Calculated properties

Zn₂SSe in P4̄m2, -1.2% [001] uniaxial strain / LDA / strain-induced change in total energy 0.510 meV atom⁻¹ / σ_uniaxial (tensile > 0) -0.681 GPa
Nb₅N₆ in P6₃/mcm, -2% (112̄0) biaxial strain / PET-MAD-S 1.6 (machine-learned potential) / strain-induced change in total energy 14.89 meV atom⁻¹ / ⟨σ_∥⟩ (tension positive) -10.95 GPa
Nb4AsP3 in Pmm2, +0.75% uniaxial strain along [010] / SevenNet-l3i5 (machine-learned potential) / strain-induced change in total energy 0.577 meV atom⁻¹ / σ_uniaxial (tensile > 0) 1.469 GPa
Sc2InGaO6 in R3, +1.2% uniaxial strain along [11-20] / PBEsol / strain-induced change in total energy 1.032 meV atom⁻¹ / σ_uniaxial (tensile > 0) 2.595 GPa